Q: What does HISS give for O vacancy decorated with 2 Cl atoms near the amorphous HfO₂/amorphous In₂O₃ interface (within non-crystalline In₂O₃, 0.6 Å from interface no. 1) (remark: one site in one model; a lower structure may be missing; not checked against measurements)?
A: The passivation reaction energy (negative if exothermic) exchanging atoms with Cl2 molecules (Fermi level at mid-gap of amorphous In2O3) is 0.82 eV and the passivation reaction energy (negative if exothermic) from 2 HCl, releasing H2 (Fermi level at mid-gap of amorphous In2O3) is 2.86 eV.

Q: What does r2SCAN+rVV10 give for a vacuum-separated Hf₀.₅Zr₀.₅O₂ (001) slab containing 6 cation planes and constructed from the non-centrosymmetric orthorhombic structure (space group Pca2_1) (polar axis c, Hf and Zr in alternate planes, with 1 × (O added as a peroxide) on each face per 26 Å² cell, faces named by its polarization as cut) (remark: not checked against measurements; the film left that phase as it relaxed, and what it became depends on the search)?
A: The effective coordination number in cation layer 1 (counted from the polarization's positive face) is 6.0, the effective coordination number in cation layer 2 (counted from the polarization's positive face) is 6.4, the effective coordination number in cation layer 3 (counted from the polarization's positive face) is 6.6, the effective coordination number in cation layer 4 (counted from the polarization's positive face) is 6.6, the effective coordination number in cation layer 5 (counted from the polarization's positive face) is 6.4 and the effective coordination number in cation layer 6 (counted from the polarization's positive face) is 6.0.

Task: estimate the r2SCAN+rVV10 result for the reaction As4(g) → As4* (adsorption of a growth species) on InP (001) 2x2 with H surface termination (one H on each dimer, 1.39 nm² cell) (remark: its k-points omit Γ, so the gap may be too wide).
Answer: highest occupied level of the slab (before adsorption, relative to vacuum) -5.05 eV, lowest unoccupied level of the slab (before adsorption, relative to vacuum) -3.59 eV, highest occupied level of the slab (with the molecule adsorbed, relative to vacuum) -4.86 eV and lowest unoccupied level of the slab (with the molecule adsorbed, relative to vacuum) -3.40 eV

Q: What does HSE06 give for the B-C pair (B(Si)–C(N)) in β-silicon nitride (charge -1, spin 1/2, on the N site with 3 Si at a mean 1.73 Å, about Cs symmetry, nucleus: Si with 4 N at 1.71 to 1.75 Å, 4.1 Å from the atom with the most spin, mean of 2 alike)?
A: The net spin on the atom (in its Voronoi cell) is 0.002 electrons and the net p spin on the atom (in its PAW sphere) is 0.001 electrons.

Task: estimate the r2SCAN+rVV10 result for a surface Ir atom (bonded to 9 Ir, and to C of the adsorbate; 0.2 Å above the adsorbate-free surface's top heavy atom; one of 2 alike) beside intact adsorbed benzotriazole on bare Ir(111) surface (θ = 0.98 nm⁻²).
Answer: shortest bond length Ir-Ir 2.69 Å, longest bond length Ir-Ir 2.79 Å and bond length Ir-C (to the adsorbate) 2.22 Å

Q: What does LDA on r2SCAN+rVV10 geometries give for a slab model of the monoclinic HfO₂ (010) surface (P21/c, free-standing, 6 cation layers) (O → 2 Cl substitution, 1 per 26 Å² on each side) (remark: not checked against measurements)?
A: The surface energy (mean of both faces, relative to the crystal and free HCl and H2O at 0 K) is 1.26 J/m², the energy relative to the bulk monoclinic (P21/c) phase and free HCl and H2O at 0 K is 344.9 meV per cation, the energy change from the bare film (per O replaced by 2 Cl, taking up HCl and giving off H2O, negative if favorable) is -0.781 eV and the magnitude of the difference between its faces' vacuum levels is 0.01 eV.

Task: estimate the optB86b-vdW result for an antiparallel bilayer of GaSe in AbbA BaaB stacking (stacking listed bottom to top, anions in uppercase) (remark: not checked against measurements).
Answer: valence band maximum relative to the vacuum above -5.654 eV and conduction band minimum relative to the vacuum above -4.179 eV

Task: estimate the ωB97M-V//ωB97X-D3(BJ) result for the gas-phase dissociation MoCpMe⁻ → MoCp⁻ + CH3 (remark: not checked against measurements).
Answer: dissociation energy at 0 K 2.61 eV

Q: What does optB88-vdW//r2SCAN+rVV10 give for the reaction [C4H9S]* + MoCl5 → Cl* + [C4H9S]MoCl4 at a full inhibitor layer of butanethiol (bound by BuSH → C4H9S* + H*; 0.7 per nm²) on dried amorphous SiO₂ surface exposing strained Si sites (free OH density 1.4 nm⁻²) (surface cell area 1.45 nm²) (remark: not checked against measurements; an unconfirmed saddle; one patch of a glass that a learned potential made; the slab has a lower form)?
A: The transition-state energy (relative to the separated reactants) is -0.06 eV and the activation barrier (from the adsorbed state) is 0.92 eV.

Task: estimate the r2SCAN-D4//ωB97X-D3(BJ) result for the gas-phase ion-pair formation e⁻ + Al(CH2SiMe3)Cl2 → AlCl2⁻ + CH2SiMe3⁺ (rearranged) + e⁻ (remark: not checked against measurements).
Answer: thermochemical threshold energy at 0 K 7.86 eV

Q: What does rev-vdW-DF2 give for SiI₂* on Co/Si-terminated CoSi(100) precovered with 7.7 O*/nm² (supercell area of 1.17 nm²) (remark: this method missed its lab check on clean surfaces; the surface itself rearranges; the layer rearranges into a higher form than its reference, and a lower one may exist; the layer has a lower arrangement that the search missed)?
A: The adsorption energy (negative if bound) is -3.09 eV.

Task: estimate the harmonic transition-state theory on r2SCAN+rVV10//rev-vdW-DF2 result for the reaction CCHC* → CHC* + C* on Ru(0001) precovered with 3.9 CN per nm² (1.02 nm² cell) (remark: the same calculation in rev-vdW-DF2 missed its lab check on clean surfaces' barriers).
Answer: log10 of the backward rate constant in s⁻¹ (300 °C, per site at unit coverages) 4.4

Task: estimate the HSE06 result for the C-Mg pair (C(O)–Mg(Ga)) in monoclinic gallia (most stable configuration of each charge state) (remark: the pair may not be bound; the supercell may bias an open shell's anisotropy; its two charges lie on unlike sites or axes; a charge isn't stable at this strain; not checked against measurements).
Answer: transition level above the valence band top at -2% biaxial strain in the (001) plane (-1/-2) 3.615 eV

Task: estimate the HSE06 ΔSCF on r2SCAN+rVV10 geometries result for an N atom (bonded to N and C) of intact adsorbed benzotriazole on bare α-Al2O3(0001) (coverage 0.73 per nm²) (remark: not checked against measurements; less sure, as electrons probably drifted into a level that the hole pulls down).
Answer: core-level N 1s binding-energy shift (relative to N bonded to N and C in gaseous benzotriazole) -0.18 eV

Q: What does r2SCAN+rVV10 give for polar o-Hf₀.₅Zr₀.₅O₂ with 9.38% of the cations replaced by Si (no applied stress, random alloy modelled by one Zr₁₅Hf₁₄Si₃O₆₄ SQS, single-domain, axis convention: 1 the longest axis, 3 parallel to P on the fluorite-referenced branch) (remark: not checked against measurements; uncertain, as one strain is very soft; functionals disagree widely)?
A: The piezoelectric constant d33 is -9.1 pm/V.

Q: What does PBEsol (partly with r2SCAN force constants) + T-matrix and Boltzmann transport give for an interstitial Cu atom in gallium(III) arsenide (+1 charge state, excluding phonon scattering by free carriers) (remark: the same calculation in r2SCAN missed its lab check on dopants that give free carriers; the defect's scattering is probably a little low; rough, as an atom is too loosely held to be harmonic; rough, as it relaxed to another structure than r2SCAN's; that move may be an artifact of one k-point)?
A: The lattice thermal conductivity at 300 K (1e17 defects/cm³) is 35.8 W/(m K), the lattice thermal conductivity at 300 K (1e18 defects/cm³) is 34.7 W/(m K), the lattice thermal conductivity at 300 K (1e19 defects/cm³) is 29.9 W/(m K), the lattice thermal conductivity at 300 K (1e20 defects/cm³) is 18.3 W/(m K) and the lattice thermal conductivity at 300 K (1e21 defects/cm³) is 7.60 W/(m K).